## ZnCoO3 (space group C2/c), absolute temperature 600 K
r2SCAN+U results
κ_L ∥ a (within one 100 nm grain): 2.2 W/mK
intragrain lattice thermal conductivity along b for a grain size of 100 nm: 3.5 W/mK
lattice thermal conductivity along the c axis within a single 100 nm grain: 4.5 W/mK

## ordered Sr0.75Ca0.25O (space group Cmmm)
r2SCAN results
vibrational free energy at 50 K: 44 meV atom⁻¹
vibrational free energy at 100 K: 42 meV atom⁻¹
vibrational free energy at 200 K: 29 meV atom⁻¹
vibrational free energy at 298 K: 7 meV atom⁻¹
vibrational free energy at 600 K: -102 meV atom⁻¹
vibrational free energy at 1000 K: -305 meV atom⁻¹

## marcasite-type FeP2
HSE06 + SOC results
intrinsic a-axis conductivity per unit relaxation time (σ_a/τ) at T = 900 K: 0.00092 ×10¹⁸ per Ω m s
intrinsic σ/τ along b at 900 K: 0.0014 ×10¹⁸ per Ω m s
ratio of c-axis electrical conductivity to relaxation time at 900 K without doping: 0.0010 ×10¹⁸ per Ω m s

## K3As (space group P63/mmc)
HSE06 + SOC results
thermopower S (undoped, a direction, 600 K): -486 μV K⁻¹
thermopower S (undoped, a direction, 900 K): -315 μV K⁻¹
c-axis Seebeck coefficient α_c (undoped, T = 600 K): -478 μV K⁻¹
c-axis Seebeck coefficient α_c (undoped, T = 900 K): -311 μV K⁻¹

## In2Se3 (space group Imm2)
HSE06 + SOC results
thermopower S (undoped, a direction, 600 K): -334 μV K⁻¹
thermopower S (undoped, a direction, 900 K): -210 μV K⁻¹
S_b (undoped, 600 K): -976 μV K⁻¹
S_b (undoped, 900 K): -672 μV K⁻¹
c-axis Seebeck coefficient α_c (undoped, T = 600 K): -794 μV K⁻¹
c-axis Seebeck coefficient α_c (undoped, T = 900 K): -549 μV K⁻¹

## Li8PuO6 (space group R-3), absolute temperature 300 K
r2SCAN results
κ_L ∥ a (within one 100 nm grain): 2.6 W/mK
intragrain lattice thermal conductivity along b for a grain size of 100 nm: 2.6 W/mK
lattice thermal conductivity along the c axis within a single 100 nm grain: 2.7 W/mK

## MgMnGa4Se8 (space group C2), absolute temperature 600 K
r2SCAN+rVV10 results
50% quantile of the κ_L-weighted phonon frequency distribution for a 100 nm grain size: 41 cm⁻¹
90% quantile of the κ_L-weighted phonon frequency distribution for a 100 nm grain size: 88 cm⁻¹

## K3SiTe3 (space group C2/m)
r2SCAN+rVV10 and r2SCAN results
mean energy of the longitudinal polar phonons: 17 meV

## AuInS (space group P21/c), electrons
r2SCAN + SOC results
remark: The undoped crystal's own electrons and holes change the coefficient by 10 μV/K or more up to 10¹⁸ per cm³ at 900 K, and the second set's often at heavier doping and lower temperature too. Those values hang on the gap, and on giving electrons and holes the same relaxation time. r2SCAN usually makes a gap too narrow. HSE06 gives these bands a gap of 1.37 eV
Seebeck coefficient at 300 K and a carrier concentration of 1e+18 cm⁻³: -550 μV K⁻¹
Seebeck coefficient at 300 K and a carrier concentration of 1e+19 cm⁻³: -353 μV K⁻¹
Seebeck coefficient at 300 K and a carrier concentration of 1e+20 cm⁻³: -161 μV K⁻¹
Seebeck coefficient at 300 K and a carrier concentration of 1e+21 cm⁻³: -44 μV K⁻¹

## Sr4SbAsO (space group I4mm)
HSE06 + SOC results
ratio of electrical conductivity to relaxation time at 900 K without doping: 0.00024 ×10¹⁸ per Ω m s

## MnPS3 (space group C2/m)
PBEsol+U results
high-frequency relative permittivity: 5.97
ionic contribution to the dielectric constant: 3.38
real part of the refractive index: 2.44
optical birefringence: 0.579
sub-bandgap reflectance: 0.176
electronic polarizability α_e: 15.7 Å³ per formula unit

## Sr2ZnF6 (space group Cmce), holes
r2SCAN + SOC results
remark: The holes are so heavy that they may hop rather than move in bands, which the calculation assumes
Seebeck coefficient at 600 K and a carrier concentration of 1e+18 cm⁻³: 845 μV K⁻¹
Seebeck coefficient at 600 K and a carrier concentration of 1e+19 cm⁻³: 647 μV K⁻¹
Seebeck coefficient at 600 K and a carrier concentration of 1e+20 cm⁻³: 448 μV K⁻¹
Seebeck coefficient at 600 K and a carrier concentration of 1e+21 cm⁻³: 247 μV K⁻¹

## YP5O14 (space group C2/c)
r2SCAN results
one-dimensional r.m.s. amplitude of vibration of yttrium atoms at 298 K: 0.073 angstrom
one-dimensional r.m.s. amplitude of vibration of phosphorus atoms at 298 K: 0.078 angstrom
one-dimensional r.m.s. amplitude of vibration of oxygen atoms at 298 K: 0.109 angstrom

## ScTeS (space group Cmcm)
PBEsol + SOC results
plasma frequency: 4.0 eV
v_F,rms: 0.67 ×10⁶ m/s
electronic density of states N(E_F) for both spin directions: 0.32 per eV per atom
electron–phonon coupling constant λ: 0.32
transport EPC parameter: 0.33
phonon energy at which the cumulative transport electron-phonon coupling reaches half its total: 17 meV

## SnWO4 (space group Pnna)
r2SCAN results
axial strain ε_a (%) at a volume strain of 1%: 0.37
percent change in lattice parameter b per 1% change in volume: 0.24
Δc/c (%) per 1% ΔV/V: 0.39

## In3Se4 (space group R-3m)
r2SCAN results
plasma frequency: 3.3 eV
v_F,rms: 0.89 ×10⁶ m/s
logarithmic average phonon frequency ω_log: 6.5 meV
α²F(ω)/ω-weighted RMS phonon energy: 9.1 meV
λ⟨ω²⟩: 60 meV²
energy below which phonons contribute 50% of the EPC constant λ: 6.4 meV